Computed values

Mg3Al (space group Pm-3m) by GGA-PBEsol (remark: doubtful) -> mean Fermi velocity 10.13 10⁵ m/s
Pd2AgZn (space group P4/mmm) by HSE06 hybrid DFT (remark: doubtful) -> mean Fermi velocity 11.61 10⁵ m/s
AuSnSb2 (space group Cmmm), under 0.5 GPa by TM -> mean Fermi velocity 9.407 10⁵ m/s
PtZn2 (space group P-3m1) by PBEsol+SOC (remark: doubtful) -> mean Fermi velocity 7.530 10⁵ m/s